DFT results

formula & space group & system & method & remark & result \\
\hline
CH$_3$CHCHC(ads) → CH$_2$CHCHC(ads) + H(ads) on Si-terminated CoSi$_2$(111) & - & - & harmonic transition-state theory on optB88-vdW//rev-vdW-DF2 & the same calculation in rev-vdW-DF2 missed its lab check on barriers & log10 of the forward rate constant in s⁻¹ (200 °C) 1.7; log10 of the forward rate constant in s⁻¹ (300 °C) 3.7; log10 of the forward rate constant in s⁻¹ (400 °C) 5.2; log10 of the backward rate constant in s⁻¹ (300 °C, per site at unit coverages) 6.1 \\
the reaction CH2NH* → CH2N* + H* on Co/Si-terminated CoSi(100) & - & - & harmonic transition-state theory on optB88-vdW//rev-vdW-DF2 & the same calculation in rev-vdW-DF2 missed its lab check on barriers & log10 of the forward rate constant in s⁻¹ (200 °C) 0.1; log10 of the forward rate constant in s⁻¹ (300 °C) 2.5; log10 of the forward rate constant in s⁻¹ (400 °C) 4.1; log10 of the backward rate constant in s⁻¹ (300 °C, per site at unit coverages) 5.6; log10 of the reaction probability per collision from the gas (300 °C) -0.1 \\
B$_4$C & Cm, No. 8 & Co interstitial, atoms exchanged with reservoirs of the pure elements & r2SCAN with HSE06 band edges & a lower state may be missing; not checked against measurements & formation energy with Fermi level in mid gap 3.28 eV; most stable charge with Fermi level in mid gap 0.00 e \\
manganese-doped tetragonal HfO$_2$ (space group P42/nmc) with Mn on 6.25% of its cation sites and compensating vacancies on 3.12% of its O sites & - & zero pressure, one Hf$_{30}$Mn$_2$O$_{62}$ SQS & DFT (r2SCAN) & the same calculation in r2SCAN+rVV10 missed its lab check; the tetragonal cell is distorted, and is tetragonal only on average & energy relative to the polar Pca21 phase 17.8 meV per formula unit \\
gaseous BCl(PH3) & - & name: chloro(phosphine)boron & B2GP-PLYP-D3(BJ)//ωB97X-D3(BJ) & a ground state's spin is unsure; the neutral has a lower form & electronic energy of the triplet relative to the singlet 0.26 eV \\
AlN & - & Zr-for-Al substitution, charge state +1, free-carrier scattering neglected, defect concentration 1 × 10²⁰ cm⁻³, T = 300 K, RTA & HSE06 (partly with r2SCAN force constants) + T-matrix and Boltzmann transport & the same calculation in r2SCAN missed its lab check on dopants that give free carriers; the defect's scattering is probably a little low & phonon frequency (below which 50% of the heat is carried) 5.0 THz; phonon mean free path (below which 50% of the heat is carried) 99 nm \\
amorphous InGaZnO$_4$ & - & In atom (neighbours O at 2.12, 2.19, 2.20, 2.21 and 2.26 Å; H at 2.06 Å; nearest metal In at 3.22 Å; 2.06 Å from the defect) at interstitial H (charge -1; as H on metal; nearest metals In at 2.1 Å, In at 2.1 Å, Zn at 2.7 Å, Ga at 2.7 Å and In at 2.7 Å) & DFT (r2SCAN) & such values missed their lab check, which had only other elements; a learned potential made the glass; usually not the lowest form at this charge; the sign means little, as η is near 1 & quadrupole coupling C_Q of ¹¹⁵In 136 MHz; field-gradient asymmetry η 0.98 \\
Σ5 (310)[001] symmetric tilt grain boundary in fcc Cu & - & tension along z (GB normal) at 0 K, ε$_{xx}$ = ε$_{yy}$ = 0, 40-site bicrystal, min. width 3.6 Å, inter-GB distance 12 Å, ENCUT = 450 eV, ε$_{zz}$ referred to the pure bicrystal length, σ$_{zz}$ > 0 for tension & RPBE & not fully relaxed & normal stress (at 16.5% strain) 8.4 GPa; normal stress (at 18% strain) 8.3 GPa \\
Sr$_4$Bi$_3$ & I-43d, No. 220 & at the r2SCAN equilibrium geometry & DFT-PBEsol & without dispersion, so weakly bound layers or chains may lie too far apart & mean Fermi velocity 2.38 ×10⁵ m/s \\
Al-doped Ge (Fd-3m, 8.1×10²⁰ cm⁻³, 1.85 at.% substitutional Al) & - & periodic dopants in charge state q = 0, undoped lattice parameters from r2SCAN, w/o SOC, CB edge taken as E$_c$(L) & DFT (r2SCAN) & not checked against measurements; the band edge that is followed isn't the host's outermost in this method & calculated band gap of the undoped host 0.448 eV \\
2×1-reconstructed clean Si(001) surface at −3.0% biaxial in-plane strain & - & reaction Te (adatom) + Si (top layer) → Te (top layer) + Si (adatom) (an adatom's exchange into the top layer), surface cell area 2.22 nm² & rev-vdW-DF2//r2SCAN+rVV10 & not checked against measurements & reaction energy 0.80 eV; reaction energy (to the product, at the best site found) 0.24 eV \\
gaseous IrH(CH2CHCH2)Cl(CO)2 & - & - & ωB97X-D3(BJ) & - & dipole moment 4.81 D \\
the gas-phase dissociative electron attachment e⁻ + WOS2 → WS2 + O⁻ & - & - & PBE0-D3(BJ)//ωB97X-D3(BJ) & not checked against measurements; a ground state's spin is unsure & thermochemical threshold energy at 0 K 4.98 eV \\
polar orthorhombic (Pca21) ZrO2 with Sr on 3.12% of the cation sites and compensating vacancies on 1.56% of the O sites & - & (001) film at -2% biaxial strain, one quasi-random Zr31SrO63 cell, single domain, axis 1 the long one and 3 along the polarization as counted from fluorite & DFT (r2SCAN) & not checked against measurements & piezoelectric constant e31 -0.85 C/m²; piezoelectric constant e32 -2.01 C/m²; piezoelectric constant e15 -0.08 C/m²; piezoelectric constant e24 0.76 C/m² \\
baddeleyite-type HfO$_2$ & - & pair made of a Si-for-Hf substitution and a N interstitial, charge +3, C1 symmetry, local vibrational mode: the 4th highest of 4 & DFT (r2SCAN) & its lab check passed, but had no case like this; may lie within the host's longitudinal optical band & harmonic wavenumber 831 cm-1; harmonic wavenumber (¹⁵N in place of ¹⁴N at the defect's N) 829 cm-1 \\
pristine Mo(110) & - & C atom (in CH3; bonded to 3 H, and to 3 Mo of the surface) of the adsorbed product of the step SiMe3* → SiMe2* + Me* (earlier: SiMe3(NMe2) dissociates at its bond to NMe2), adsorption density 0.89 nm⁻² & PBEsol ΔSCF on r2SCAN+rVV10 geometries & its lab check passed, but had no case like this; the product may have lower forms & core-level C 1s binding energy (from the Fermi level, calibrated to one measured line) 284.38 eV \\
bare Pt(111) surface & - & reaction Hf(NMe2)4 → C8H23HfN4* + H* (by C-H scission; Hf(NMe2)4 = tetrakis(dimethylamido)hafnium) at a full inhibitor layer of acetylacetone (enol) (bound by Hacac → C5H7O2* + ½ H2; 2.4 per nm²), less one molecule per cell,, 1.67 nm² supercell, gas pressure 10 Pa & transition-state theory on r2SCAN+rVV10 & not checked against measurements; assumes that the H is carried off; with estimated vibrations & log10 of the net rate per site in s⁻¹, ignoring competing reactions (150 °C) 4.1; log10 of the net rate per site in s⁻¹, ignoring competing reactions (250 °C) 3.2; log10 of the net rate per site in s⁻¹, ignoring competing reactions (350 °C) 1.8 \\
β-Ga2O3 & C2/m & Ni on Ga's site, on the Ga site with 6 O neighbours at a mean 2.00 Å, net spin 1 μB at charge 0 and 2 μB at charge -1 & DD-r2SCAN & such values missed their lab check & relaxation energy (charge 0, from the geometry of charge -1) 1.09 eV; Huang Rhys factor (charge 0, from the geometry of charge -1) 21; effective phonon energy (charge 0, along the 0/-1 configuration coordinate) 46 meV; relaxation energy (charge -1, from the geometry of charge 0) 1.26 eV; Huang Rhys factor (charge -1, from the geometry of charge 0) 26; effective phonon energy (charge -1, along the 0/-1 configuration coordinate) 43 meV \\
amorphous SiO$_2$ surface bearing 4.1 OH groups per nm² & - & reaction O-[C4H12NSi]* + HfCp(OMe)3 → O-Hf(C5H5)(OMe)2* + [C4H12NSi]OMe (HfCp(OMe)3 = (cyclopentadienyl)trimethoxohafnium) at a full inhibitor layer of bis(dimethylamino)dimethylsilane (bound by SiMe2(NMe2)2 + H* → SiC4H12N* + C2H7N; 2.1 per nm²), 1.45 nm² supercell, gas pressure 10 Pa & transition-state theory on ωB97M-V//r2SCAN+rVV10 & not checked against measurements; an unconfirmed saddle; one patch of a glass that a learned potential made; the separated products may be too high; the slab has a lower form; with estimated vibrations & log10 of the net rate per site in s⁻¹, ignoring competing reactions (150 °C) -13.9; log10 of the net rate per site in s⁻¹, ignoring competing reactions (250 °C) -12.4; log10 of the net rate per site in s⁻¹, ignoring competing reactions (350 °C) -11.4 \\
the gas-phase reaction Hf(SiCl3)Cl3 → HfCl3 + SiCl3 & - & - & a collision-limit estimate on PBE0-D3(BJ) & not checked against measurements & log10 of an upper bound on the high-pressure rate constant in s⁻¹ (200 °C) -9.2; log10 of an upper bound on the high-pressure rate constant in s⁻¹ (300 °C) -4.2; log10 of an upper bound on the high-pressure rate constant in s⁻¹ (400 °C) -0.7 \\
HCl/Si$_{0.5}$Ge$_{0.5}$(100) adsorption system, clean p(2×2) substrate with buckled dimers & - & coverage 0.82 per nm², reacted: split into Cl (on Si) and H (on Ge), 1 Cl-H bond opened & RPBE-D3//r2SCAN+rVV10 & the same calculation in r2SCAN+rVV10 missed its lab check; one random arrangement of the alloy; other products may be lower & reactive adsorption energy from the gas (negative if exothermic) -1.98 eV \\
Li2AgIn & F-43m & (001) top surface, current in that plane and perpendicular to [110], single crystal with fully diffuse surfaces & r2SCAN + a Boltzmann size-effect model & not checked against measurements; its bulk resistivity comes from a calculation that missed its lab check & square-wire resistivity at 295 K (5 nm wide) 27.9 μΩ cm; square-wire resistivity at 295 K (10 nm wide) 17.6 μΩ cm; square-wire resistivity at 295 K (20 nm wide) 12.5 μΩ cm \\
Si & - & pair made of a substitutional Ge impurity and an O interstitial, charge 0, atom: O with 2 Si at 1.61 Å, part of the defect & r2SCAN ΔSCF & such values missed their lab check; one k-point can split like atoms by about 0.3 eV & core-level O 1s binding-energy shift (relative to interstitial O at charge 0) 0.02 eV; initial-state part of the O 1s shift (relative to interstitial O at charge 0) 0.03 eV; final-state (screening) part of the O 1s shift (relative to interstitial O at charge 0) -0.01 eV \\
Y-doped wurtzite Al$_{0.75}$Sc$_{0.25}$N with Y on 16.7% of cation sites & - & ε = -1% (biaxial), (0001) film, Al$_{28}$Sc$_{12}$Y$_8$N$_{48}$ SQS supercell, collective wurtzite-to-wurtzite inversion via the layered-hexagonal geometry & r2SCAN+rVV10 & - & volume per cation site (at the transition state) 22.45 Å³; c/a ratio (at the transition state) 1.419; calculated band gap (at the transition state) 1.72 eV \\